DFT (r2SCAN) run on B2S4Sr (0001) surface in R-3, Sr termination above 3 S finished: energy of occupied surface states above the valence band maximum = 0.67 eV, mean in-plane tensile surface stress = -0.8 N/m
r²SCAN+U run on CaO8V3 (001) surface in C2/m, a half-occupied layer of Ca termination above O finished: local magnetic moment of the topmost V atoms = 0.03 μB
DFT (r2SCAN) run on cubic Mg3P2 (111) surface, 3 Mg termination above 3 Mg and 3 Mg, from the bulk band edges finished: electron affinity (EA) = 2.5 eV
r²SCAN with HSE06 band edges run on SrLaGaO4 in I4mm, Si on Ga's site, in the growth that favours it most (remark: further charges may be stable) finished: formation energy E_f of the defect with charge +1 for a Fermi level at the top of the valence band = -1.70 eV, formation energy E_f of the defect with charge 0 for a Fermi level at the top of the valence band = 3.07 eV
r²SCAN with HSE06 band edges run on CuGaMg2Se4 in I-42m, F substitutional on Se finished: unpaired-spin count for q = +1 = 0.00, unpaired-spin count for q = 0 = 1, unpaired-spin count for q = -1 = 0.00
DFT (r2SCAN) run on Nb5Si3 (112) surface in I4/mcm, a half-occupied layer of Nb termination above Nb finished: Δz of surface Nb (positive away from the slab center) = -0.20 Å
r²SCAN with HSE06 band edges run on As4CdGa4Se in R3m, As vacancy, 3a site, fractional coordinates 0, 0, 0.05, growth limit where the defect forms most readily (remark: further charges may be stable) finished: formation energy E_f of the defect with charge -3 for a Fermi level at the top of the valence band = 5.97 eV
r²SCAN with HSE06 band edges run on Ba4Zr3O10 in I4/mmm, interstitial Ba (remark: further charges may be stable) finished: unpaired-spin count for q = +2 = 0.00, unpaired-spin count for q = +1 = 1
DD-RSH-CAM run on AsCsSe2 in Pbca, Se vacancy, 8c site (0.14, 0.03, 0.42) (remark: further charges may be stable) finished: (+/0) thermodynamic transition level above the valence band edge = 0.98 eV, donor ionization energy (+/0) = 1.52 eV
hybrid DFT (HSE06) run on F3O4PSn3 (11-20) surface in R3, F termination above Sn, from the bulk band edges finished: electron affinity (EA) = 2.0 eV
DFT (r2SCAN) run on Y8CuAl3 in P63mc, (10-10) surface, ending in 2 Y over Y finished: work function = 3.0 eV
DFT (r2SCAN) run on BaSiSr in Pnma, neutral Sr vacancy, strontium-rich environment finished: defect formation enthalpy ΔHf = 1.8 eV
DFT (r2SCAN) run on Al2Cu3GaSe6 (11-2) surface in C2, 3 Se termination above Ga2Al, 3 Se and 3 Al, from the bulk band edges finished: ionization potential (IP) = 5.3 eV
r²SCAN+rVV10 with HSE06 band edges run on 3R-S2W in R3m, S on the W site finished: unpaired-spin count for q = 0 = 0.00, unpaired-spin count for q = -1 = 1, unpaired-spin count for q = -2 = 0.00
r²SCAN+rVV10 with HSE06 band edges run on Ga2S2Te in I41md, interstitial Te, under the most favorable growth conditions for the defect (remark: further charges may be stable) finished: defect formation energy with EF halfway between the VBM and CBM = 1.53 eV
hybrid DFT (HSE06) run on IO3Rb (11-20) surface in R3m, O termination above RbIO, from the bulk band edges finished: ionization potential (IP) = 6.7 eV
r²SCAN+rVV10 run on Li2Nb4O11 (010) surface in C2/m, Li2Nb4O11 termination above Li2Nb4O11, from the bulk band edges finished: ionization potential (IP) = 7.2 eV
r²SCAN+rVV10 with HSE06 band edges run on AlSe3Si in P-31m, Si vacancy, under the most favorable growth conditions for the defect (remark: further charges may be stable) finished: formation energy E_f of the defect with charge 0 for a Fermi level at the top of the valence band = 1.71 eV, formation energy E_f of the defect with charge -1 for a Fermi level at the top of the valence band = 3.02 eV, formation energy E_f of the defect with charge -2 for a Fermi level at the top of the valence band = 4.21 eV
hybrid DFT (HSE06) run on NdPS in Pnma, Cl substitutional on S, 4c site (0.48, 0.25, 0.69) (remark: 4f levels left out) finished: (+/0) thermodynamic transition level above the valence band edge = 0.75 eV, donor ionization energy (+/0) = 0.02 eV
r²SCAN+rVV10 run on BaAgP0.5Sb0.5 in P63/mmc, random alloy finished: cell volume per atom = 28 Å³ per atom
DD-RSH-CAM run on Ba5SnTe6 in C2/m, Sn on Te's site, site 4i at 0.26 0 0.74 (remark: further charges may be stable) finished: (4+/2+) thermodynamic transition level above the valence band edge = 1.23 eV, (4+/2+) thermodynamic transition level below the conduction band edge = 1.32 eV, (2+/0) thermodynamic transition level above the valence band edge = 1.38 eV, (2+/0) thermodynamic transition level below the conduction band edge = 1.17 eV, acceptor ionization energy (0/−) = 1.57 eV, (0/−) thermodynamic transition level below the conduction band edge = 0.98 eV
DFT (r2SCAN) run on Zr0.5Hf0.5CuSi2 in P4/nmm, random substitutional alloy finished: cell volume per atom = 15 Å³ per atom
hybrid DFT (HSE06) run on B12Br12Cs2 in R-3 finished: calculated band gap of the monolayer = 4.28 eV
DFT (r2SCAN) run on AgSn3Zr5 (0001) surface in P63/mcm, a half-occupied layer of Zr2Ag termination above Zr3Sn3 finished: Δz of surface Zr (positive away from the slab center) = -0.26 Å, Δz of surface Ag (positive away from the slab center) = -0.12 Å